r2SCAN predicts that ordered VSe0.9375S0.0625 in Fmm2 has a net magnetic moment μ of 0.0 μ_B/atom.

r2SCAN0 predicts that Ba24Si7O36(PO4) in I-4m2 has a net magnetic moment μ of 0.0 μ_B/atom.

vdW-DF-cx gives Ta2Se in P4/nmm a net magnetic moment μ of 0.0 μ_B/atom.

r2SCAN gives Ca4Ir8P7 in P21/m a net magnetic moment μ of 0.0 μ_B/atom.

HSE06 predicts that CaAl2Si2-type BaCd2As2 in P-3m1 has a net magnetic moment μ of 0.0 μ_B/atom.

r2SCAN+rVV10 predicts that Hf3Te2 in I4/mmm has a net magnetic moment μ of 0.0 μ_B/atom.

r2SCAN gives Gd4N2S3 in C2/m a net magnetic moment μ of 0.0 μ_B/atom.

HSE06 gives lanthanum titanium oxynitride (LaTiO2N) in I212121 a net magnetic moment μ of 0.0 μ_B/atom.

r2SCAN+U predicts that Ba2MnTiO6 in R-3m has a net magnetic moment μ of 0.0 μ_B/atom.

r2SCAN predicts that Ti5Sb3 in P63/mcm has a net magnetic moment μ of 0.2 μ_B/atom.

r2SCAN+rVV10 predicts that NaSr8Mn15Sb16 in Cm (remark: the magnetic order is undecided) has a net magnetic moment μ of 0.1 μ_B/atom.

r2SCAN predicts that Zr5Ge2Te2 in Cmce has a net magnetic moment μ of 0.0 μ_B/atom.

r2SCAN predicts that Ba2LuAuO4 in P4/mmm has a net magnetic moment μ of 0.0 μ_B/atom.

PBEsol predicts that Zr5CN4 in R-3m has a net magnetic moment μ of 0.0 μ_B/atom.

r2SCAN+rVV10 predicts that barium tetragermanate (BaGe4O9) in P321 has a net magnetic moment μ of 0.0 μ_B/atom.

r2SCAN+rVV10 predicts that DyPt2In in P63/mmc (remark: 4f moments left out) has a net magnetic moment μ of 0.0 μ_B/atom.